Computed values

V2NiPt3Si6 (space group Fmm2) by PET-OMat-S (machine-learned potential) -> B0 156 GPa
Ta2Ru3Al (space group P4/mmm) by MACE-MPA-0 (machine-learned potential) -> shear modulus (VRH average) 93.41 GPa, Hill-averaged Young's modulus 250.2 GPa, single-crystal elastic constant C11 345.3 GPa, single-crystal elastic constant C12 204.1 GPa, single-crystal elastic constant C13 212.8 GPa, single-crystal elastic constant C33 390.7 GPa
(100)-oriented NaAgN2O4 surface (space group Fdd2), 5.8 Å thick film by DFT (PBEsol) (remark: doubtful: the cells may differ in a second way, such as a distortion that only some of them made, so their differences needn't come from the stated change) -> separation of the film's two opposite outermost atomic planes 5.635 Å, shortest interatomic distance 1.253 Å
CaRuSn (space group P4/nmm) by DFT (PBEsol) (remark: without LO-TO splitting) -> highest-frequency Γ mode without LO–TO splitting 224 1/cm
WSTe, neutral W_{Te} defect in a sheet, cell size N_atoms = 48 by DFT (LDA) (remark: doubtful) -> IP 5.18 eV
Hf6PtP2 (space group P-62m) by OFR2 -> average DOS within approximately ±0.2 eV of the Fermi level 0.604 states/eV per atom
CsMnCrF6 (space group P312), neutral Li_{i} defect, cell size N_atoms = 27 by DFT (PBEsol) -> M_tot per cell 25 Bohr magnetons, largest local magnetic moment (spin contribution) 4.537 Bohr magnetons
W3GeSi5 (space group Fmm2) by rVV10 (remark: doubtful: it includes the strain energy of another functional's geometry) -> formation energy from the elements -0.09 eV atom⁻¹
(100)-oriented nickel disulfide surface (space group Pnnm), 13.6 Å thick film by PBEsol+DMFT -> largest long-lived d-shell local moment in the paramagnetic state 0.454 Bohr magnetons, largest instantaneous d-shell magnetic moment 1.120 Bohr magnetons, quasiparticle mass renormalisation 1.750
(010)-oriented In3Ga2As4Sb surface (space group Cm), 4.2 Å thick film by hybrid DFT (HSE06) -> calculated energy band gap 2.10 eV
Hf2V2SiGe (space group Cmcm) by MACE-MPA-0 (machine-learned potential) -> shear modulus (VRH average) 65.74 GPa, Hill-averaged Young's modulus 171.4 GPa, highest zone-center phonon frequency of the computed cell 347.2 1/cm, mixing energy relative to HfVGe and HfVSi in the I4/mmm structure 1.835 meV atom⁻¹, Poisson's ratio (Hill) 0.304, polycrystalline longitudinal sound velocity 4.950 km s⁻¹
(100)-oriented ScPtIn2 surface (space group I4/mmm), 6.7 Å thick film by DFT (r2SCAN) -> ⟨dNN⟩ 2.861 Å, separation of the film's two opposite outermost atomic planes 4.960 Å, shortest interatomic distance 2.673 Å
Zr2TiNi4Sb4 (space group I-42m), Pb_{Sb} defect (site 1 of 2), substituted fraction x = 1/12 by hybrid DFT (HSE06) (remark: doubtful: it includes the strain energy of another functional's geometry) -> ΔE_sub 1.75 eV
(110)-oriented Ti3Rh2Pd surface (space group P4/mmm), 8.2 Å thick film by DFT (r2SCAN) -> average DOS within approximately ±0.2 eV of the Fermi level 1.079 states/eV per atom
MgY3Ag4 (space group P4/mmm), neutral V_{Ag} defect, 32-atom cell, chemical potentials of the pure elements by BEEF-vdW (remark: doubtful: it includes the strain energy of another functional's geometry) -> ΔEf 1.20 eV
In2PSb (space group Pm), Al substituting for In (site 4 of 6), 1 in 12 by DFT (r2SCAN) -> lattice constant a 6.175 Å, lattice parameter b 4.382 Å, cell parameter along the c axis 13.13 Å, average of the 4 shortest interatomic distances from the doping site 2.533 Å, relative change in volume per atom -1.761 %
(10-10)-oriented CoSnF6 surface (space group R-3), 4.5 Å thick film by HSE12 (remark: doubtful: it includes the strain energy of another functional's geometry) -> surface energy γ 0.63 J/m2
SnGeSb4Te8 (space group C2/m), two-dimensional crystal, 2-layer by r²SCAN+rVV10 (remark: doubtful) -> directionally averaged hole effective mass (harmonic mean) 0.254 m0
RuRh2Pt6 (space group C2/m) by DFT (LDA) -> average DOS within approximately ±0.2 eV of the Fermi level 1.619 states/eV per atom
(110)-oriented NbMo3 surface (space group Fm-3m), 11.2 Å thick film by HSE12s -> calculated energy band gap 0.00 eV
(110)-oriented HfPd2Ag surface (space group P4/mmm), 7.2 Å thick film by DFT (r2SCAN) (remark: doubtful) -> average DOS within approximately ±0.2 eV of the Fermi level 0.420 states/eV per atom
ZrRu3C (space group Pm-3m), Mo_{Zr} defect, substituted fraction x = 1/8 by DFT (r2SCAN) -> ΔE_sub 3.08 eV
Hf5Ti5Ge6 (space group Amm2), neutral Ge vacancy (site 3 of 4), 32-atom cell, from the pure elements by SevenNet-l3i5 (machine-learned potential) -> ΔEf 3.00 eV
palladium silicide (space group P31m), Ga_{Pd} defect (11-fold site), substituted fraction x = 1/18 by MACE-MPA-0 (machine-learned potential) -> ΔE_sub 1.14 eV
MgPbSnS3 (space group P3m1), (11-20) surface, 5.9 Å film by PET-OMat-S (machine-learned potential) -> surface energy γ 0.46 J/m2
Ba2Ti5O9 (space group P4/mmm) by MVS -> average DOS within approximately ±0.4 eV of the Fermi level 0.342 states/eV per atom
TaNbMoCr (space group F-43m), (110) surface, 4.4 Å film by DFT (r2SCAN) -> surface energy γ 2.81 J/m2
Cd5Zn2Te7 (space group R3m), Bi_{Te} defect (site 5 of 7), substituted fraction x = 1/21 by r²SCAN+D3(BJ)-ATM (remark: doubtful: the moment doesn't fit the electron count, so bands are partly filled on this k-mesh) -> calculated width of the largest electronic gap close to EF 0.650 eV, calculated E_LUMO − E_HOMO 0.000 eV
B2 VRu (space group Pm-3m) by DFT (PBEsol) -> average DOS within approximately ±0.4 eV of the Fermi level 1.627 states/eV per atom
V5Cr4Zn (space group P4/mmm), (110) surface, 8.2 Å film by HISS -> average DOS within approximately ±0.2 eV of the Fermi level 0.502 states/eV per atom
Mg2VBr6 (space group C2/m), sheet, 2 layers by DFT (LDA) -> net magnetic moment μ 0.33 Bohr magnetons per atom
Rb2PbO3 (space group Pnma), Sn_{Pb} defect, substituted fraction x = 1/4 by DFT (r2SCAN) -> calculated width of the largest electronic gap close to EF 1.952 eV, calculated E_LUMO − E_HOMO 1.952 eV